Task: estimate the DFT (r2SCAN) result for a Ga_In⁰ center in In2Ga3As3Sb2 [#119] (30 atoms per supercell, pure elements as reference).
Answer: E_form 0.0 eV

Q: What does hybrid DFT (HSE06) give for PuZnPd [#74]?
A: The magnetic moment is 1.9 μB per atom.